TASK run on O vacancy with 2 N in place of 2 O beside it near the interface of amorphous HfO2 on amorphous In2O3, 5.4 Å into the amorphous HfO2 from interface 1 (remark: one site in one model; a nearby site is lower; a lower state of another sort isn't counted; includes a wider rearrangement of the stack; the same calculation in HSE06 missed its lab check) finished: (+3/+2) charge transition level above the a-In2O3 VBM = 1.95 eV, (+2/0) charge transition level above the a-In2O3 VBM = 2.02 eV